DFT results

Cs3HgMn2Br9 (R3m) by r2SCAN+U+rVV10 → ab-plane effective electron mass 0.41 m0, m$_e$* along c 2.3 m0
Ni$_2$CoSbO$_6$ (P1, No. 1) by r2SCAN+U → conduction-band effective mass at 7° from [110] 6.7 m0, conduction-band effective mass at 7° from [1−10] 18 m0
LaNdS$_2$F$_2$ (P4mm, No. 99) by DFT (r2SCAN) → ab-plane effective electron mass 0.35 m0, m$_e$* along c 0.99 m0
Rb$_2$ZnPH (P2$_1$/m, No. 11) by r2SCAN+rVV10 → electron effective mass m$_e$* along the b direction 0.47 m0, m$_e$* at 8° from the (100) plane normal 0.51 m0, electron effective mass at 8° from the c axis 0.67 m0
RbTlGeOS$_2$ (C2/m, No. 12) by r2SCAN+rVV10 → electron m* at 9° relative to the a axis 0.56 m0, effective mass of electrons at an angle of 9° to the normal of the ab plane 1.4 m0, electron effective mass m$_e$* along the b direction 2.1 m0
potassium metagermanate (K$_2$GeO$_3$) (Cmc2$_1$, No. 36) by DFT (r2SCAN) → m$_e$* along c 0.46 m0, electron effective mass m$_e$* along the b direction 0.48 m0, electron effective mass along [100] 0.50 m0
K3TbSi2O7 (P63/mcm) by DFT (r2SCAN) → ab-plane effective electron mass 0.62 m0, m$_e$* along c 0.52 m0
BaNiCo3O8 (R-3m) by r2SCAN+U → ab-plane effective electron mass 0.83 m0
Sr$_3$BrCl$_5$ (C2/m, No. 12) by r2SCAN+rVV10 → conduction-band effective mass at 2° from [101] 0.40 m0, conduction-band effective mass at 15° from [10−1] 0.49 m0, electron effective mass m$_e$* along the b direction 0.50 m0
C$_{15}$H$_{20}$O$_3$ (P-1, No. 2) by r2SCAN+rVV10 → m$_e$* at 10° from the (100) plane normal 4.7 m0, electron effective mass at 7° from the b axis 18 m0
KHBr (C2/m) by r2SCAN+rVV10 → electron m* at 11° relative to the a axis 0.54 m0, electron effective mass m$_e$* along the b direction 0.82 m0, effective mass of electrons at an angle of 11° to the normal of the ab plane 6.5 m0
Rb$_2$AcBiSe$_4$ (P2/m, No. 10) by r2SCAN+rVV10 → electron effective mass m$_e$* along the b direction 0.17 m0, conduction-band effective mass at 13° from [101] 0.67 m0, conduction-band effective mass at 8° from [10−1] 1.6 m0
BaCu(SO4)2 (P-1) by DFT (r2SCAN) → electron m* at 16° relative to the a axis 29 m0
beta-silver tetraiodomercurate by r2SCAN+rVV10 → ab-plane effective electron mass 0.27 m0, m$_e$* along c 0.29 m0
K$_2$CaCdAs$_2$ (P-4m2, No. 115) by r2SCAN+rVV10 → ab-plane effective electron mass 0.14 m0, m$_e$* along c 0.19 m0
La$_3$GaSe$_6$ (Cmc2$_1$, No. 36) by r2SCAN+rVV10 → electron effective mass along [100] 0.77 m0, m$_e$* along c 0.85 m0, electron effective mass m$_e$* along the b direction 1.6 m0
KAuZrS$_3$ (P2$_1$/m, No. 11) by DFT (r2SCAN) → electron effective mass m$_e$* along the b direction 0.54 m0, conduction-band effective mass at 3° from [101] 0.97 m0, conduction-band effective mass at 5° from [10−1] 16 m0
Ba$_3$Si$_4$P$_6$ (P2$_1$/m, No. 11) by DFT (r2SCAN) → electron effective mass along [100] 0.18 m0, electron effective mass perpendicular to the ab plane 1.2 m0, electron effective mass m$_e$* along the b direction 1.6 m0
Ca$_2$SnGeTe$_4$ (P2/m, No. 10) by r2SCAN+rVV10 → electron effective mass m$_e$* along the b direction 0.21 m0, electron m* at 5° relative to the a axis 0.32 m0, effective mass of electrons at an angle of 5° to the normal of the ab plane 1.1 m0
Co3PaO6 (P-1) by r2SCAN+U → electron effective mass at 16° from the c axis 1.1 m0, conduction-band effective mass at 11° from [11−1] 2.8 m0, conduction-band effective mass at 8° from [1−10] 23 m0
ZnNiFe$_4$O$_8$ (R3m, No. 160) by r2SCAN+U → ab-plane effective electron mass 1.9 m0, m$_e$* along c 9.1 m0
CsHgBr2 (I-42m) by r2SCAN+rVV10 → ab-plane effective electron mass 0.55 m0, m$_e$* along c 0.15 m0
BaGdAuSe$_2$S (Cmcm, No. 63) by r2SCAN+rVV10 → electron effective mass along [100] 0.60 m0, m$_e$* along c 1.2 m0, electron effective mass m$_e$* along the b direction 1.2 m0
CaTe$_2$F$_{10}$ (C2/c, No. 15) by r2SCAN+rVV10 → m$_e$* at 18° from the (100) plane normal 1.1 m0, electron effective mass m$_e$* along the b direction 1.5 m0, electron effective mass at 18° from the c axis 3.4 m0